Calculated properties

compound, symmetry, system, method, remark, result, measured
GeCuPF, P4/mmm, -, r²SCAN, -, electronic density of states near the Fermi level (within about 0.2 eV) 0.143 states/eV per atom, -
InGa2P3, "Cm, monoclinic", +2.25% uniaxial strain along [100], PBEsol, -, volume per atom 22.0 Å³ per atom, -
RuRh2CoAl4, "P4mm, tetragonal", -2.25% biaxial strain in the (001) plane, MACE-MPA-0 (machine-learned potential), -, strain energy 15.81 meV atom⁻¹; mean biaxial stress (tension positive) -8.619 GPa, -
2H-SiC, "P63mc, hexagonal", -, HSE06@PBE, -, theoretical band gap E_g 3.21 eV, band gap 3.2 eV (2H)
Ti2WN3, I4/mmm, -, PET-OMAD-S (machine-learned potential), -, ΔE_f -1.30 eV per atom, -
GaAl6As6Sb, "R3m, rhombohedral", "-1.5% biaxial strain in the (0001) plane, other dimensions held", PBE, doubtful: the gap is so narrow that the bands may be inverted, CBM effective mass 0.09 m₀, -
Y2CdSe4, Fd-3m, at 1.5 GPa, LDA, -, lattice parameter a 11.39 Å; density 5.444 g/cm³; average nearest-neighbor distance 2.637 Å, "Y2CdSe4 (spinel, Fd-3m) at ambient pressure: a = 11.65 Å"
ScLuIn2O6, "P-3m1, trigonal", -, MACE-MPA-0 (machine-learned potential), -, lowest zone-center optical phonon frequency (negative if imaginary) -108.4 1/cm, -
FeOF, "Pmn21, orthorhombic", -3.6% biaxial strain in the (001) plane, LDA, -, magnetization M 0.00 μB/atom, -
hexagonal Mg2Ni, "P6222, hexagonal", +2.4% biaxial strain in the (11-20) plane, r²SCAN, -, electronic density of states near the Fermi level (within about 0.4 eV) 0.518 states/eV per atom, -
3R-TaS2, -, -, rev-vdW-DF2, -, electronic density of states near the Fermi level (within about 0.2 eV) 0.779 states/eV per atom; average band velocity magnitude at E_F 2.610 10⁵ m/s, -
Cd2HgS2Se, "P3m1, trigonal", -, Stillinger-Weber (force field), -, volume per atom 25.9 Å³ per atom, -